crystal & method & remark & result \\
\hline
monoclinic zinc metasilicate (100)/cubic boron nitride (111)B stack & r2SCAN+rVV10 & - & work of separation W$_{sep}$ 2.56 J m⁻²; minimum distance across the interface d$_{min}$ 1.50 angstrom; dipole potential step across the interface -3.52 eV \\
cubic titanium carbide (100)/hexagonal cadmium sulfide (10-10) stack & r2SCAN+rVV10 & this method failed a lab check: work of separation & work of separation W$_{sep}$ 0.720 J m⁻² \\
hexagonal niobium diselenide (0001)/rhombohedral LiRhO$_{2}$(0001) stack & r2SCAN+rVV10 & this method failed a lab check: work of separation & work of separation W$_{sep}$ 0.756 J m⁻² \\
orthorhombic dinickel silicide (101)/hexagonal strontium(0001) stack & r2SCAN+rVV10 & - & work of separation W$_{sep}$ 2.29 J m⁻²; minimum distance across the interface d$_{min}$ 2.69 angstrom; contact potential difference V$_{CPD}$ 2.19 eV \\
tetragonal Zr$_{2}$Ni(110)/trigonal zirconium diselenide (0001) stack & r2SCAN+rVV10 & this method failed a lab check: work of separation & work of separation W$_{sep}$ 2.06 J m⁻² \\
cubic strontium telluride (100)/hexagonal zinc oxide (10-10) stack & r2SCAN+rVV10 & - & work of separation W$_{sep}$ 0.889 J m⁻²; minimum distance across the interface d$_{min}$ 2.43 angstrom; dipole potential step across the interface -0.936 eV \\
R3m GeTe(11-20) on C2/m HgCdO2(010) & r2SCAN+rVV10 & - & work of separation W$_{sep}$ 1.39 J m⁻²; minimum distance across the interface d$_{min}$ 1.78 angstrom; dipole potential step across the interface 0.654 eV \\
Cmcm V2B3(010) on P63/mmc Ru(10-10) & r2SCAN+rVV10 & - & work of separation W$_{sep}$ 5.55 J m⁻²; minimum distance across the interface d$_{min}$ 2.19 angstrom; contact potential difference V$_{CPD}$ -0.561 eV \\
indium monoselenide (0001) [P6$_{3}$/mmc]/tetragonal lead titanate (100) stack & r2SCAN+rVV10 & - & work of separation W$_{sep}$ 0.339 J m⁻²; minimum distance across the interface d$_{min}$ 3.08 angstrom; dipole potential step across the interface -0.0599 eV \\
cubic gold(111)/tetragonal NbRu(101) stack & r2SCAN+rVV10 & - & work of separation W$_{sep}$ 3.31 J m⁻²; minimum distance across the interface d$_{min}$ 2.71 angstrom; contact potential difference V$_{CPD}$ 0.862 eV \\
cubic diiridium phosphide (110)/tungsten(110) [Im-3m] stack & r2SCAN+rVV10 & - & work of separation W$_{sep}$ 5.24 J m⁻²; minimum distance across the interface d$_{min}$ 2.59 angstrom; contact potential difference V$_{CPD}$ 0.154 eV \\
Fm-3m Li2Se(110) on F-43m AlSb(110) & r2SCAN+rVV10 & - & work of separation W$_{sep}$ 1.03 J m⁻²; minimum distance across the interface d$_{min}$ 2.53 angstrom; dipole potential step across the interface -1.40 eV \\
P63/mmc Tc(0001) on Immm K2PtS2(011) & r2SCAN+rVV10 & this method failed a lab check: work of separation & work of separation W$_{sep}$ 1.04 J m⁻² \\
cubic ruthenium aluminide (110)/cubic erbium antimonide (100) stack & r2SCAN+rVV10 & - & work of separation W$_{sep}$ 2.46 J m⁻²; minimum distance across the interface d$_{min}$ 2.60 angstrom; contact potential difference V$_{CPD}$ 0.700 eV \\
hexagonal yttrium disilicide (11-20)/tetragonal copper aluminum ditelluride (110) stack, lattice match 2 & r2SCAN+rVV10 & this method failed a lab check: work of separation & work of separation W$_{sep}$ 0.669 J m⁻² \\
Fm-3m Co(100) on Pbca ZnAs(100) & r2SCAN+rVV10 & this method failed a lab check: work of separation & work of separation W$_{sep}$ 2.12 J m⁻² \\